Q: What does r2SCAN give for RuInPb (Imma)?
A: The mean interatomic distance between lead and its 10 nearest neighbouring atoms is 3.061 Å.

Task: estimate the r2SCAN result for Ru2In3Pb (Fmmm).
Answer: mean interatomic distance between lead and its 10 nearest neighbouring atoms 3.018 Å